Simulation summary

## (101)-oriented alpha-cristobalite SiO2 with 4.9 Q3 Si-OH surface sites per nm², band of the antisymmetric C-H stretch of CH3 bonded to Si (6 modes per cell) at the reacting site before the step O-SiMe3* + WF6 → O-WF5* + SiMe3F (earlier: SiMe3(NMe2) binds at O-H and loses NMe2 as HNMe2), computational cell 1.6 nm² in area
rev-vdW-DF2 results
remark: such values missed their lab check in r2SCAN+rVV10
harmonic band position averaged over modes with intensities as weights: 3010 cm^-1